First-principles data

the gas-phase reaction Ge(triaz)2 → Ge(triaz) + triaz, triaz: 1,3-diisopropyltriazenido by PBE0-D3(BJ) (remark: not checked against measurements) -> bond dissociation enthalpy at 298 K 263.8 kJ/mol, reaction entropy at 298 K and 1 bar 228 J/(mol K)
the gas-phase reaction Cu(hfac)2(NCMe) → Cu(hfac)2 + MeCN, NCMe: acetonitrile, hfac: hexafluoroacetylacetonato by ωB97M-V//PBE0-D3(BJ) (remark: this method missed its lab check) -> bond dissociation enthalpy at 298 K 44.7 kJ/mol, Gibbs energy of reaction at 298 K and 1 bar 5 kJ/mol, Gibbs energy of reaction at 500 K and 1 bar -25 kJ/mol, Gibbs energy of reaction at 700 K and 1 bar -56 kJ/mol
the gas-phase reaction Sn(SiMe3)Cl3 → SnCl3 + SiMe3 by CCSD(T)//PBE0-D3(BJ) -> bond dissociation enthalpy at 298 K 305.6 kJ/mol
gas-phase reaction GeH2Cl2 → GeH2Cl + Cl by CCSD(T)//PBE0-D3(BJ) -> bond dissociation enthalpy at 298 K 395.6 kJ/mol
the gas-phase reaction GeH3(OtBu) → GeH3 + OtBu by PBE0-D3(BJ) (remark: not checked against measurements) -> bond dissociation enthalpy at 298 K 345.6 kJ/mol, reaction entropy at 298 K and 1 bar 165 J/(mol K)
gas-phase reaction MoCl5(OtBu) → MoCl5 + OtBu by ωB97M-V//PBE0-D3(BJ) (remark: not checked against measurements; unsure, as CCSD(T) disagrees) -> bond dissociation enthalpy at 298 K 172.6 kJ/mol, Gibbs energy of reaction at 298 K and 1 bar 117 kJ/mol, Gibbs energy of reaction at 500 K and 1 bar 78 kJ/mol, Gibbs energy of reaction at 700 K and 1 bar 38 kJ/mol
the gas-phase reaction CrO2(OH)2 → CrO2(OH) + OH by PBE0-D3(BJ) (remark: not checked against measurements) -> bond dissociation enthalpy at 298 K 321.5 kJ/mol, reaction entropy at 298 K and 1 bar 175 J/(mol K)
the gas-phase reaction Pd(PMe3)4 → Pd(PMe3)3 + PMe3 by ωB97M-V//PBE0-D3(BJ) (remark: not checked against measurements) -> bond dissociation enthalpy at 298 K 82.0 kJ/mol, Gibbs energy of reaction at 298 K and 1 bar 19 kJ/mol, Gibbs energy of reaction at 500 K and 1 bar -26 kJ/mol, Gibbs energy of reaction at 700 K and 1 bar -70 kJ/mol
the gas-phase reaction As(vinyl)Cl2 → AsCl2 + vinyl by ωB97M-V//PBE0-D3(BJ) (remark: not checked against measurements) -> bond dissociation enthalpy at 298 K 291.9 kJ/mol, Gibbs energy of reaction at 298 K and 1 bar 239 kJ/mol, Gibbs energy of reaction at 500 K and 1 bar 203 kJ/mol, Gibbs energy of reaction at 700 K and 1 bar 167 kJ/mol
gas-phase reaction ZrCp2(OH)2 → ZrCp2(OH) + OH by PBE0-D3(BJ) (remark: not checked against measurements) -> bond dissociation enthalpy at 298 K 425.4 kJ/mol, reaction entropy at 298 K and 1 bar 173 J/(mol K)
gas-phase reaction CoCp(CO)(PF3) → CoCp(CO) + PF3 by ωB97M(2)//PBE0-D3(BJ) (remark: this method missed its lab check; far from the other functionals) -> bond dissociation enthalpy at 298 K 297.3 kJ/mol
the gas-phase reaction MoF4 → MoF3 + F by ωB97M-V//PBE0-D3(BJ) -> bond dissociation enthalpy at 298 K 435.5 kJ/mol, Gibbs energy of reaction at 298 K and 1 bar 397 kJ/mol, Gibbs energy of reaction at 500 K and 1 bar 370 kJ/mol, Gibbs energy of reaction at 700 K and 1 bar 342 kJ/mol
gas-phase reaction WO2Me2 → WO2Me + Me by r2SCAN-D4//PBE0-D3(BJ) -> bond dissociation enthalpy at 298 K 329.4 kJ/mol
gas-phase reaction InMe2(NEtMe) → InMe2 + NEtMe by ωB97M-V//PBE0-D3(BJ) (remark: not checked against measurements) -> bond dissociation enthalpy at 298 K 262.1 kJ/mol, Gibbs energy of reaction at 298 K and 1 bar 206 kJ/mol, Gibbs energy of reaction at 500 K and 1 bar 167 kJ/mol, Gibbs energy of reaction at 700 K and 1 bar 128 kJ/mol
the gas-phase reaction WCl5(OH) → WCl4(OH) + Cl by ωB97M(2)//PBE0-D3(BJ) -> bond dissociation enthalpy at 298 K 206.4 kJ/mol
gas-phase reaction AlH3(py) → AlH3 + pyridine, py: pyridine by r2SCAN-D4//PBE0-D3(BJ) (remark: this method missed its lab check) -> bond dissociation enthalpy at 298 K 131.8 kJ/mol
the gas-phase reaction Rh(C5Me5)(cod) → Rh(C5Me5) + cod, cod: 1,5-cyclooctadiene by r2SCAN-D4//PBE0-D3(BJ) (remark: not checked against measurements) -> bond dissociation enthalpy at 298 K 395.2 kJ/mol
gas-phase reaction BaCl2 → BaCl + Cl by CCSD(T)//PBE0-D3(BJ) (remark: not checked against measurements) -> bond dissociation enthalpy at 298 K 473.4 kJ/mol
gas-phase reaction Ga(NEt2)3 → Ga(NEt2)2 + NEt2 by ωB97M-V//PBE0-D3(BJ) (remark: not checked against measurements) -> bond dissociation enthalpy at 298 K 309.0 kJ/mol, Gibbs energy of reaction at 298 K and 1 bar 246 kJ/mol, Gibbs energy of reaction at 500 K and 1 bar 203 kJ/mol, Gibbs energy of reaction at 700 K and 1 bar 160 kJ/mol
gas-phase reaction ZrCl3(StBu) → ZrCl3 + StBu by CCSD(T)//PBE0-D3(BJ) (remark: not checked against measurements) -> bond dissociation enthalpy at 298 K 353.1 kJ/mol
gas-phase reaction Cu(nacnac)2 → Cu(nacnac) + nacnac, nacnac: N,N'-dimethyl-2,4-pentanediiminato by PBE0-D3(BJ) (remark: not checked against measurements) -> bond dissociation enthalpy at 298 K 261.0 kJ/mol, reaction entropy at 298 K and 1 bar 230 J/(mol K)
the gas-phase reaction MgCp(CF3) → MgCp + CF3 by PBE0-D3(BJ) (remark: not checked against measurements) -> bond dissociation enthalpy at 298 K 266.9 kJ/mol, reaction entropy at 298 K and 1 bar 143 J/(mol K)
the gas-phase reaction GaCl2(OH) → GaCl2 + OH by ωB97M-V//PBE0-D3(BJ) (remark: not checked against measurements) -> bond dissociation enthalpy at 298 K 410.5 kJ/mol, Gibbs energy of reaction at 298 K and 1 bar 365 kJ/mol, Gibbs energy of reaction at 500 K and 1 bar 335 kJ/mol, Gibbs energy of reaction at 700 K and 1 bar 305 kJ/mol
gas-phase reaction ZrCl4(PMe3) → ZrCl4 + PMe3 by ωB97M-V//PBE0-D3(BJ) (remark: not checked against measurements) -> bond dissociation enthalpy at 298 K 97.3 kJ/mol, Gibbs energy of reaction at 298 K and 1 bar 51 kJ/mol, Gibbs energy of reaction at 500 K and 1 bar 16 kJ/mol, Gibbs energy of reaction at 700 K and 1 bar -17 kJ/mol